| compound | space group | system | functional | local spin population from Voronoi analysis [electrons] |
|---|---|---|---|---|
| ordered Hf0.5Zr0.5O2 | Pc | Mg_Hf-W_Hf complex, polar orthorhombic phase, Hf and Zr in alternate (001) planes, charge +1, spin 1/2, about C1 symmetry, nucleus: W with 7 O at 1.77 to 2.27 Å, part of the defect, 3.77 Å from the atom with the most spin | hybrid DFT (HSE06) | 0.000 |